Simulation summary

ScIn3C3 (space group P-6m2), (11-20) surface, 9.5 Å film by PBEsol -> calculated VBM–CBM gap 0.00 eV
AlGaN$_2$, slab cut parallel to the (100) plane, film thickness ca. 10 Å, Miller–Bravais indices {11-20} in the underlying hexagonal lattice by HSE06@PBE -> calculated VBM–CBM gap 3.59 eV